DFT results

Compound; Symmetry; Method; Result
copper palladium fluoride CuPdF4; P2_1/c, no. 14; r2SCAN+rVV10; "rms displacement along one axis at 0 K (Cu) 0.046 Å; rms displacement along one axis at 0 K (Pd) 0.038 Å; rms displacement along one axis at 0 K (F) 0.065 Å"
LuBi2O4I; P4/mmm; r2SCAN; "rms displacement along one axis at 0 K (Lu) 0.032 Å; rms displacement along one axis at 0 K (Bi) 0.030 Å; rms displacement along one axis at 0 K (O) 0.056 Å; rms displacement along one axis at 0 K (I) 0.044 Å"
Ti-W compound TiW7; P4/mmm, no. 123; r2SCAN; "rms displacement along one axis at 0 K (Ti) 0.036 Å; rms displacement along one axis at 0 K (W) 0.025 Å"
strontium calcium oxide SrCaO2; R-3m, no. 166; r2SCAN; "rms displacement along one axis at 0 K (Sr) 0.038 Å; rms displacement along one axis at 0 K (Ca) 0.046 Å; rms displacement along one axis at 0 K (O) 0.059 Å"
Pd-Al compound PdAl; P2_13, no. 198; r2SCAN; "rms displacement along one axis at 0 K (Pd) 0.035 Å; rms displacement along one axis at 0 K (Al) 0.050 Å"
calcium nickel titanium oxide Ca2NiTiO6; R-3, no. 148; r2SCAN+U; "rms displacement along one axis at 0 K (Ca) 0.050 Å; rms displacement along one axis at 0 K (Ni) 0.031 Å; rms displacement along one axis at 0 K (Ti) 0.038 Å; rms displacement along one axis at 0 K (O) 0.058 Å"
RuGa3; P42/mnm; r2SCAN; "rms displacement along one axis at 0 K (Ru) 0.031 Å; rms displacement along one axis at 0 K (Ga) 0.044 Å"
strontium lanthanum niobium oxide Sr3LaNb3O12; R3, no. 146; r2SCAN; "rms displacement along one axis at 0 K (Sr) 0.042 Å; rms displacement along one axis at 0 K (La) 0.035 Å; rms displacement along one axis at 0 K (Nb) 0.032 Å; rms displacement along one axis at 0 K (O) 0.061 Å"
cesium ruthenium oxide Cs4RuO4; C2/m, no. 12; r2SCAN+rVV10; "rms displacement along one axis at 0 K (Cs) 0.046 Å; rms displacement along one axis at 0 K (Ru) 0.038 Å; rms displacement along one axis at 0 K (O) 0.072 Å"
Si; C2/m; r2SCAN; rms displacement along one axis at 0 K (Si) 0.049 Å
Na2Cu(NO3)4; P2_1/c, no. 14; r2SCAN; "rms displacement along one axis at 0 K (Na) 0.075 Å; rms displacement along one axis at 0 K (Cu) 0.049 Å; rms displacement along one axis at 0 K (N) 0.061 Å; rms displacement along one axis at 0 K (O) 0.077 Å"
Sc-Zr compound ScZr2; Cmcm, no. 63; r2SCAN; "rms displacement along one axis at 0 K (Sc) 0.049 Å; rms displacement along one axis at 0 K (Zr) 0.039 Å"
magnesium zinc oxide MgZn3O4; Cm, no. 8; r2SCAN; "rms displacement along one axis at 0 K (Mg) 0.050 Å; rms displacement along one axis at 0 K (Zn) 0.043 Å; rms displacement along one axis at 0 K (O) 0.054 Å"
sarcopside-type cobalt(II) phosphate; -; r2SCAN+U; "rms displacement along one axis at 0 K (Co) 0.042 Å; rms displacement along one axis at 0 K (P) 0.040 Å; rms displacement along one axis at 0 K (O) 0.056 Å"
La2CoTiO6; P21/c; r2SCAN+U; "rms displacement along one axis at 0 K (La) 0.034 Å; rms displacement along one axis at 0 K (Co) 0.039 Å; rms displacement along one axis at 0 K (Ti) 0.038 Å; rms displacement along one axis at 0 K (O) 0.058 Å"
silver beryllium tin telluride Ag2BeSnTe4; I-42m, no. 121; r2SCAN+rVV10; "rms displacement along one axis at 0 K (Ag) 0.053 Å; rms displacement along one axis at 0 K (Be) 0.075 Å; rms displacement along one axis at 0 K (Sn) 0.041 Å; rms displacement along one axis at 0 K (Te) 0.042 Å"